{"compound": "BaMgSi", "space_group": "P4/nmm", "method": "r2SCAN", "shear modulus [GPa]": 26, "Young's modulus [GPa]": 62}
{"compound": "GeSi7", "space_group": "R3m", "system": "(11-20) surface", "method": "r2SCAN", "surface energy [J/m²]": 1.67}
{"compound": "BaPd3O6", "space_group": "Cmmm", "system": "no spin", "method": "r2SCAN", "formation energy [eV per atom]": -0.98}
{"compound": "Zn4TeSe3", "space_group": "I-42m", "method": "HSE06", "calculated least direct gap [eV]": 2.24}